Formula, System, Theory, Remark, ΔE_B(In 3d) with respect to the pristine-film In average [eV]
InGaZnO₄ quenched into the amorphous state at 270 K ps⁻¹, "In atom (with a share of the trapped electrons; neighbours O at 2.07, 2.17 and 2.43 Å; nearest metal Zn at 2.87 Å; 2.94 Å from the defect) at an O vacancy holding one H (charge -1; as H on metal; the missing O was bonded to 1 In, 1 Ga and 2 Zn; nearest metals Ga at 1.9 Å, Zn at 2.4 Å, Zn at 2.5 Å, In at 2.9 Å and Ga at 3.4 Å)", r²SCAN ΔSCF, "not checked against measurements; a learned potential made the glass; it may ionize in a larger cell; metals trap two of the electrons, and in HSE06 such forms are almost never as stable as charge +1; without the cell's charged background, about 0.2 eV higher per unit of positive charge", -0.66